First-principles data

According to optB86b-vdW on r2SCAN geometries, Feᵢ in Zr (space group P6₃/mmc, hexagonal) (remark: not checked against measurements) has a solution energy of Fe relative to bulk Fe of 0.82 eV.
According to r2SCAN+rVV10 on r2SCAN geometries, an extra Pt atom in organosilicate glass (SiCOH) with CH2 as a quarter of its bridges (charge +2, Fermi level at mid-gap, mean over cells' lowest sites) (remark: not checked against measurements; the glass is a bond-switching model) has a solution energy relative to bulk Pt of 6.77 eV and an insertion energy relative to an isolated Pt atom of 0.66 eV.
At the DD-PBE0 on r2SCAN geometries level, an interstitial Ge in OSG (SiCOH) (a quarter of bridging linkages CH₂) (charge state +1, EF at midgap, averaged over the lowest-energy site of each cell) (remark: not checked against measurements; the glass is a bond-switching model) shows an insertion energy relative to an isolated Ge atom of -0.60 eV.
According to r2SCAN+rVV10, one Ne atom in vitreous Al₃O₃N (lowest-energy interstitial site of one cell, centre 2.2 Å from the nearest pristine host atom, shortest contact with the host Ne···O 2.36 Å) (remark: not checked against measurements; a learned potential made the glass) has a solution energy (relative to the free gas, negative if bound) of 0.55 eV and an E_sol(with ZPE) − E_sol(without ZPE) of 0.03 eV.